{"compound": "BaBeH4 (barium beryllium hydride)", "space_group": "P4_2/nmc, tetragonal", "method": "r2SCAN + SOC", "valence spin splitting [meV]": 0.00, "valence spin splitting coefficient α [eV Å]": 0.00, "conduction spin splitting [meV]": 0.00, "conduction spin splitting coefficient α [eV Å]": 0.00}
{"compound": "K3ZnBr5 (potassium zinc bromide)", "space_group": "I4/mcm, tetragonal", "method": "r2SCAN + SOC", "valence spin splitting [meV]": 0.00, "valence spin splitting coefficient α [eV Å]": 0.00, "conduction spin splitting [meV]": 0.00, "conduction spin splitting coefficient α [eV Å]": 0.00}
{"compound": "L-SbOF", "method": "r2SCAN + SOC", "valence spin splitting [meV]": 0.00, "valence spin splitting coefficient α [eV Å]": 0.00, "conduction spin splitting [meV]": 0.00, "conduction spin splitting coefficient α [eV Å]": 0.00}
{"compound": "InSr2O3F", "space_group": "P4/nmm, tetragonal", "method": "r2SCAN + SOC", "valence spin splitting [meV]": 0.00, "valence spin splitting coefficient α [eV Å]": 0.00, "conduction spin splitting [meV]": 0.00, "conduction spin splitting coefficient α [eV Å]": 0.00}
{"compound": "C3H2O4", "space_group": "P4_12_12, tetragonal", "method": "r2SCAN + SOC", "valence spin splitting [meV]": 2, "conduction spin splitting [meV]": 0.00}
{"compound": "SrF2 (strontium fluoride)", "space_group": "Pnma, orthorhombic", "method": "r2SCAN + SOC", "valence spin splitting [meV]": 0.00, "valence spin splitting coefficient α [eV Å]": 0.00, "conduction spin splitting [meV]": 0.00, "conduction spin splitting coefficient α [eV Å]": 0.00}
{"compound": "C8H20N2O2Sn", "space_group": "Aea2, orthorhombic", "method": "r2SCAN + SOC", "valence spin splitting [meV]": 0.00, "valence spin splitting coefficient α [eV Å]": 0.05, "conduction spin splitting [meV]": 0.00, "conduction spin splitting coefficient α [eV Å]": 0.05}
{"compound": "La3YSe6", "space_group": "Pnnm", "method": "r2SCAN + SOC", "valence spin splitting [meV]": 0.00, "valence spin splitting coefficient α [eV Å]": 0.00, "conduction spin splitting [meV]": 0.00, "conduction spin splitting coefficient α [eV Å]": 0.00}
{"compound": "ordered NBr0.5Cl0.5", "space_group": "C2/c, monoclinic", "method": "r2SCAN + SOC", "valence spin splitting [meV]": 0.00, "valence spin splitting coefficient α [eV Å]": 0.00, "conduction spin splitting [meV]": 0.00, "conduction spin splitting coefficient α [eV Å]": 0.00}
{"compound": "Rb2NaTlF6", "space_group": "Fm-3m", "method": "r2SCAN + SOC", "valence spin splitting [meV]": 0.00, "valence spin splitting coefficient α [eV Å]": 0.00, "conduction spin splitting [meV]": 0.00, "conduction spin splitting coefficient α [eV Å]": 0.00}
{"compound": "C28H30O2S2", "space_group": "P-1", "method": "r2SCAN + SOC", "valence spin splitting [meV]": 0.00, "valence spin splitting coefficient α [eV Å]": 0.00, "conduction spin splitting [meV]": 0.00, "conduction spin splitting coefficient α [eV Å]": 0.00}
{"compound": "NbNiGa intermetallic", "space_group": "F-43m, cubic", "method": "r2SCAN + SOC", "valence spin splitting [meV]": 0.00, "conduction spin splitting [meV]": 0.00}